Calculations on triclinic Fe2B2O5 in P-1 with HISS yield a largest single-site spin moment (m_max) of 3.584 μ_B.
Calculations on substitutional ruthenium on the copper site (Ru_Cu) in orthorhombic Cu2GeSe3 (1 in 10) with r2SCAN meta-GGA yield a N(E) within ~0.4 eV of EF of 0.260 states/eV per atom.
Calculations on monoclinic BiSb3Te6 in P21/m with DFT (PBEsol) yield a formation energy per atom of -0.1 eV per atom.
Calculations on YZr2Ni9 in P4/mmm with r2SCAN meta-GGA (remark: doubtful) yield a N(E) within ~0.4 eV of EF of 0.501 states/eV per atom.
With HSE06 hybrid DFT, we obtain for orthorhombic MgZnAg4Si2S8 in Amm2 a calculated electronic band gap of 2.4 eV.
Calculations on substitutional niobium on the tantalum site (Nb_Ta) in monoclinic TlCu2TaS4 in Pm (1 in 4) with r2SCAN meta-GGA yield a unit-cell parameter a of 5.520 Å, a b-axis lattice constant of 7.413 Å, a unit-cell parameter c of 9.597 Å, an avg. dopant–NN distance (4 neighbors) of 2.306 Å and a relative change in volume per atom of -0.043 %.
Calculations on substitutional manganese on the molybdenum site (Mn_Mo) in cubic Nb3Mo in Fm-3m (1 in 8) with AM05 (remark: doubtful: it includes the strain energy of another functional's geometry) yield a ΔE_sub of 0.3 eV.
With DFT (PBEsol), we obtain for monoclinic Au3GaSn in P21/m (remark: without LO-TO splitting) a maximum zone-center phonon frequency (no LO-TO splitting) of 181 cm-1.
With HSE06 hybrid DFT, we obtain for a neutral tin-site vacancy (V_Sn) (site 4 of 7) in monoclinic Sn7Ge9 in Cm (48-atom cell) a calculated HOMO-LUMO energy gap ΔEHL of 0.000 eV.
With MS0, we obtain for monoclinic Ba3IrO6 in C2/m (remark: doubtful: it includes the strain energy of another functional's geometry) a formation energy per atom of -2.2 eV per atom.
With DFT (PBEsol), we obtain for a neutral phosphorus-site vacancy (V_P) (site 2 of 7) in monoclinic Ga4B3P7 in Cm (42-atom cell) a calculated HOMO-LUMO energy gap ΔEHL of 0.000 eV.
Calculations on monoclinic ZrScPd16 in C2/m with HSE12s yield a calculated electronic band gap of 0.0 eV.
With r2SCAN meta-GGA, we obtain for a neutral zirconium-site vacancy (V_Zr) in monoclinic ZrWMoN2 in Cc (30-atom cell) an average outward displacement of the defect's nearest neighbors of -0.002 Å and a largest atomic shift in the host crystal of 0.112 Å.
With HSE06 hybrid DFT, we obtain for a (100)-oriented tetragonal YCo2Ge2 surface in P4/nmm (6.0 Å film) a work function Φ of 4.0 eV.
With r2SCAN+rVV10+SOC, we obtain for a (110)-oriented cubic ScPtAgZn surface in F-43m (4.5 Å film) a surface formation energy of 1.4 J/m^2.
With DFT-LDA, we obtain for the (100) surface of Ti3MoIr2 in Cmmm (10.9 Å film) a calculated electronic band gap of 0.0 eV.
Calculations on monoclinic Al5GaSe6 in Cm with rVV10 (remark: doubtful: it relaxed to a cell whose proportions differ from the given one's by over 8%) yield an electron band mass of 0.42 m₀.
With GAM, we obtain for Pb substituting for Nb (5-fold site) in γ-Nb4N3 in I4/mmm (1 in 20) a N(E) within ~0.4 eV of EF of 0.443 states/eV per atom.
Calculations on tetragonal TaMo3Ru10Co2 in I4/mmm with r2SCAN meta-GGA yield a N(E) within ~0.4 eV of EF of 0.957 states/eV per atom and an alloy formation enthalpy from the P4/mmm parent compounds Ta2Ru5Co and Mo2Ru5Co of -4.711 meV atom⁻¹.
With DFT (PBEsol), we obtain for a neutral Ca interstitial in BaCa3Al8 in Cm (36-atom cell) a N(E) within ~0.4 eV of EF of 0.507 states/eV per atom.
With DFT (PBEsol), we obtain for rhombohedral MgCdZn3Te5 in R3m (remark: without LO-TO splitting) a maximum zone-center phonon frequency (no LO-TO splitting) of 280 cm-1.
Calculations on a neutral gallium-site vacancy (V_Ga) (next to 1 As and 3 Sb) in monoclinic In5Ga2AsSb6 in Cm (42-atom cell) with r2SCAN meta-GGA yield an average outward displacement of the defect's nearest neighbors of -0.158 Å and a largest atomic shift in the host crystal of 0.418 Å.
With r2SCAN+D3(BJ)-ATM, we obtain for the (100) surface of Sc5GeS5 in C2/m (11.0 Å film) a surface formation energy of 1.7 J/m^2.
With HSE06 hybrid DFT, we obtain for a neutral platinum-on-copper antisite defect (Pt_Cu) in hexagonal BaPtCu in P-6m2 (24-atom cell, from the pure elements) (remark: doubtful: it includes the strain energy of another functional's geometry) a formation energy of -0.7 eV.
Calculations on Pb substituting for Ir in Mo3Ir in Pm-3n (25% Pb) with r2SCAN meta-GGA yield a N(E) within ~0.4 eV of EF of 0.864 states/eV per atom.
With HSE06 hybrid DFT, we obtain for Nb2Mo3 in R-3m (remark: doubtful: it includes the strain energy of another functional's geometry) a formation energy per atom of -0.1 eV per atom.
With DFT (PBEsol), we obtain for the (100) surface of BaMoFeP2 in I-4m2 (3.9 Å film) a calculated electronic band gap of 0.0 eV.
With PET-OMat-S (machine-learned potential), we obtain for a neutral potassium-site vacancy (V_K) in orthorhombic RbKAuSb in Ama2 (32-atom cell, from the pure elements) a formation energy of 0.9 eV.
Calculations on Sb4Se3Te3 in Immm with HLE17 yield a N(E) within ~0.2 eV of EF of 0.468 states/eV per atom.
With DFT (PBEsol), we obtain for a neutral tellurium-on-selenium antisite defect (Te_Se) (site 3 of 3) in monoclinic Mg2Cd3Se3Te2 in Cm (30-atom cell, from the pure elements) a formation energy of 0.5 eV.
With r2SCAN+D3(BJ)+SOC, we obtain for a (010)-oriented orthorhombic AuCu5 surface in Cmmm (11.0 Å film) (remark: doubtful) a N(E) within ~0.2 eV of EF of 0.278 states/eV per atom.
With r2SCAN meta-GGA, we obtain for ZrTiNi4Si12 in C2/m a formation energy per atom of -0.3 eV per atom.